Computed values

compound	symmetry	system	theory	remark	result
4H-SiC	-	Be substitutional on Si complexed with an interstitial H atom, 4H polytype, charge 0, spin 1/2, on the quasi-cubic site of Si, about C1 symmetry, nucleus: C with 4 Si at 1.89 to 1.92 Å, 3.03 Å from the atom with the most spin	DD-PBE0 on HSE06 geometries	-	isotropic ¹³C hyperfine coupling constant 5.71 MHz; dipolar part of the ¹³C hyperfine interaction, (A∥ − A_iso)/2 7.76 MHz; net unpaired spin inside the atomic Voronoi polyhedron 0.069 electrons
monoclinic ZrO2	P21/c	C on O's site next to C on O's site, charge +1, spin 1/2, on the O site with 3 Zr at a mean 2.09 Å and the O site with 3 Zr at a mean 2.09 Å, about C1 symmetry, nucleus: C with 1 C at 1.29 Å and 3 Zr at 2.33 to 2.67 Å, part of the defect and with the most spin	DD-PBE0 on HSE06 geometries	-	isotropic ¹³C hyperfine coupling constant -1.61 MHz; dipolar part of the ¹³C hyperfine interaction, (A∥ − A_iso)/2 19.0 MHz; net unpaired spin inside the atomic Voronoi polyhedron 0.240 electrons
ordered Hf0.5Zr0.5O2	#7	C substitutional on O complexed with an Y substitutional on Zr, polar orthorhombic phase, Hf and Zr in alternate (001) planes, charge 0, spin 1/2, on the O site with 2 Hf and 1 Zr at a mean 2.11 Å, about C1 symmetry, nucleus: C with 1 O at 1.42 Å, 2 Hf at 2.17 to 2.21 Å, 1 Y at 2.52 Å and 1 Zr at 2.73 Å, part of the defect and with the most spin	r2SCAN on HSE06 geometries	this charge is never the stable one; in a test radical the isotropic part was over 25% off the all-electron value	isotropic ¹³C hyperfine coupling constant 103 MHz; dipolar part of the ¹³C hyperfine interaction, (A∥ − A_iso)/2 62.2 MHz
C	#227	O on a lattice site complexed with S on a lattice site, charge +1, spin 1/2, about Cs symmetry, nucleus: C with 4 C at 1.53 to 1.55 Å, 2.33 Å from the atom with the most spin, mean of 2 alike	DD-PBE0 on HSE06 geometries	-	isotropic ¹³C hyperfine coupling constant 43.2 MHz; dipolar part of the ¹³C hyperfine interaction, (A∥ − A_iso)/2 4.69 MHz; net unpaired spin inside the atomic Voronoi polyhedron 0.040 electrons
wurtzite AlN	-	C substitutional on N complexed with a Ga substitutional on Al, charge 0, spin 1/2, about C1 symmetry, nucleus: C with 1 Ga at 1.93 Å and 3 Al at 1.94 to 2.04 Å, part of the defect and with the most spin	HSE06	-	isotropic ¹³C hyperfine coupling constant 23.5 MHz; dipolar part of the ¹³C hyperfine interaction, (A∥ − A_iso)/2 55.9 MHz; net unpaired spin inside the atomic Voronoi polyhedron 0.616 electrons; PAW-sphere s spin population of the atom 0.014 electrons; l = 1 component of the spin population in the atom's PAW sphere 0.315 electrons